First-principles data

## Sr$_3$BO$_3$P (P6$_3$/mmc)
DFT-r2SCAN results
density: 3.83 g/cm³
energy above competing phases: -44 meV/atom
cohesive energy: 5.51 eV/atom